{"compound": "Al₃GaHf₂", "space_group": "R-3m, no. 166", "system": "neutral aluminum-on-gallium antisite, 24 atoms per supercell, pure elements as reference", "method": "HSE", "remark": "doubtful: it includes the strain energy of another functional's geometry", "formation energy [eV]": 0.0}